A gain peak (mostly the C-C stretch of CH bonded to two C) in the infrared difference spectrum (after less before, reacting groups only, field normal to the surface, 20 cm-1 line width) of the step N-H* + SiPh(OMe)3 → N-SiPh(OMe)2* + MeOH on β-Si<sub>3</sub>N<sub>4</sub>(0001) with NH<sub>2</sub> and NH coverages of 6.0 and 6.0 nm⁻² (computational cell 1.5 nm² in area) was studied in r²SCAN+rVV10 (remark: such values missed their lab check in r2SCAN+rVV10; the product may have lower forms), where its harmonic vibrational wavenumber ν̃ equals 1139 1/cm.